Computed values

SSeW, two-dimensional (2D) nanosheet, 180°-twisted bilayer, Se-on-S stacking
functional: LDA+SOC
remark: doubtful
electron affinity χ: 5.01 eV

indium(II) telluride, two-dimensional (2D) nanosheet, parallel-stacked bilayer with Te in the hollow position
functional: HSE06@PBE
remark: doubtful
electron affinity χ: 3.73 eV